First-principles data

With a collision-limit estimate on r2SCAN-D4//PBE0-D3(BJ), we obtain for the gas-phase reaction Ba(OMe)2 → Ba(OMe) + OMe (remark: not checked against measurements) a log10(k∞,max/s⁻¹) at 200 °C of -24.0, a log10(k∞,max/s⁻¹) at 300 °C of -16.8 and a log10(k∞,max/s⁻¹) at 400 °C of -11.8.

Calculations on the gas-phase reaction Mo(Me-amd)3 → Mo(Me-amd)2 + Me-amd (Me-amd: N,N'-dimethylacetamidinato) with a collision-limit estimate on r2SCAN-D4//PBE0-D3(BJ) (remark: not checked against measurements) yield a log10(k∞,max/s⁻¹) at 200 °C of -16.7, a log10(k∞,max/s⁻¹) at 300 °C of -10.2 and a log10(k∞,max/s⁻¹) at 400 °C of -5.6.

With a collision-limit estimate on CCSD(T)//PBE0-D3(BJ), we obtain for the gas-phase reaction NiCl2(tmeda) → NiCl2 + tmeda (tmeda: tetramethylethylenediamine) (remark: not checked against measurements; the program warned about an electronic state) a log10(k∞,max/s⁻¹) at 200 °C of -9.4, a log10(k∞,max/s⁻¹) at 300 °C of -4.6 and a log10(k∞,max/s⁻¹) at 400 °C of -1.2.

With a collision-limit estimate on CCSD(T)//PBE0-D3(BJ), we obtain for the gas-phase reaction NiCl2(NH3) → NiCl2 + NH3 (remark: not checked against measurements; the program warned about an electronic state) a log10(k∞,max/s⁻¹) at 200 °C of 2.8, a log10(k∞,max/s⁻¹) at 300 °C of 5.1 and a log10(k∞,max/s⁻¹) at 400 °C of 6.7.

With a collision-limit estimate on CCSD(T)//PBE0-D3(BJ), we obtain for the gas-phase reaction AlCp3 → AlCp2 + Cp (remark: not checked against measurements) a log10(k∞,max/s⁻¹) at 200 °C of -9.1, a log10(k∞,max/s⁻¹) at 300 °C of -3.9 and a log10(k∞,max/s⁻¹) at 400 °C of -0.3.

With a collision-limit estimate on PBE0-D3(BJ), we obtain for the gas-phase reaction ZrCl3(OPh) → ZrCl3 + OPh (remark: not checked against measurements) a log10(k∞,max/s⁻¹) at 200 °C of -25.4, a log10(k∞,max/s⁻¹) at 300 °C of -17.6 and a log10(k∞,max/s⁻¹) at 400 °C of -12.2.